Calculations on a neutral O-site vacancy (6-fold site) in Ba2CuWO6 (#139) (30-atom host supercell) with r2SCAN meta-GGA yield a net spin moment of the cell of 1 μB and a largest spin moment on one atom of 0.385 μB.

With r2SCAN meta-GGA, we obtain for Cu-site Fe in chalcopyrite CuAlSe2 (substituted fraction x = 1/8) a net spin moment of the cell of 3 μB and a largest spin moment on one atom of 2.751 μB.

With GGA-PBEsol, we obtain for a neutral F vacancy (site 3 of 3) in Mg2AgF5 (Cmcm) (48-atom cell) (remark: doubtful: the moment doesn't fit the electron count, so bands are partly filled on this k-mesh) a net spin moment of the cell of 0.889 μB and a largest spin moment on one atom of 0.096 μB.

With N12, we obtain for neutral H at an interstitial site in K2RuF2Cl4 (#12) (36-atom host supercell) a net spin moment of the cell of 9.001 μB and a largest spin moment on one atom of 1.546 μB.

Calculations on vanadium-site Ti in Rb2VMnF6 (#225) (substituted fraction x = 1/4) with r2SCAN meta-GGA yield a net spin moment of the cell of 9 μB and a largest spin moment on one atom of 4.593 μB.

With GGA-PBEsol, we obtain for Hg-site Ti in β-HgS (#216) (substituted fraction x = 1/27) (remark: doubtful: the moment doesn't fit the electron count, so bands are partly filled on this k-mesh) a net spin moment of the cell of 0.656 μB and a largest spin moment on one atom of 0.393 μB.

Calculations on O-site H in spinel Ni2GeO4 (substituted fraction x = 1/16) with GGA-PBEsol yield a net spin moment of the cell of 15 μB and a largest spin moment on one atom of 1.569 μB.

With BEEF-vdW, we obtain for F-site Se in a sheet of UO2F2 (substituted fraction x = 1/14) a net spin moment of the cell of 1 μB and a largest spin moment on one atom of 0.515 μB.

With r2SCAN meta-GGA, we obtain for As substituting for Ge in Sr3GeO (Imma) (1 in 8) (remark: doubtful) a net spin moment of the cell of 0.500 μB and a largest spin moment on one atom of 0.015 μB.

With r²SCAN+rVV10, we obtain for a neutral H interstitial in CdZn4S5 (Cm) (30-atom cell) a net spin moment of the cell of 0.932 μB and a largest spin moment on one atom of 0.161 μB.

With DFT-LDA, we obtain for a neutral Ti-site vacancy (site 1 of 2) in SrCaTi2N4 (#99) (32-atom host supercell) (remark: doubtful: the moment doesn't fit the electron count, so bands are partly filled on this k-mesh) a net spin moment of the cell of 3.111 μB and a largest spin moment on one atom of 0.938 μB.

With rev-vdW-DF2, we obtain for Sn-site Y in cubic BaSnO3 (#221) (substituted fraction x = 1/8) (remark: doubtful) a net spin moment of the cell of 0.008 μB and a largest spin moment on one atom of 0.000 μB.

Calculations on Mg-site Au in Mg6SnO8 (#225) (substituted fraction x = 1/24) with optB86b-vdW+U yield a net spin moment of the cell of 0.999 μB and a largest spin moment on one atom of 0.498 μB.

Calculations on a neutral Mo-on-Ga antisite in MoGaO4 (#109) (36-atom host supercell) with HSE06 hybrid DFT yield a net spin moment of the cell of 9 μB and a largest spin moment on one atom of 1.325 μB.

Calculations on Sb-site Sn (site 3 of 3) in Ga2AlAsSb2 (#3) (substituted fraction x = 1/8) with mBJ (remark: doubtful) yield a net spin moment of the cell of 0.314 μB and a largest spin moment on one atom of 0.101 μB.

With r2SCAN meta-GGA, we obtain for a neutral Y vacancy in SrYAgSTe2 (Cmcm) (36-atom cell) (remark: doubtful: the cell, or its vacuum, may be too small for this result) a net spin moment of the cell of 0.000 μB and a largest spin moment on one atom of 0.000 μB.